Calculated properties

CuAlP2S6 [R3]
functional: r²SCAN, without spin-orbit coupling, over all directions
conduction-band effective mass: 0.36 m_0

tetragonal In2CuAsTe2 [I-4m2, No. 119]
functional: r²SCAN+rVV10
conduction-band effective mass: 0.03 m_0

orthorhombic TiNa2P2 [Ibam, No. 72]
functional: r²SCAN
conduction-band effective mass: 1.69 m_0

rhombohedral AlScCO [R-3m, No. 166]
functional: r²SCAN+rVV10
conduction-band effective mass: 0.51 m_0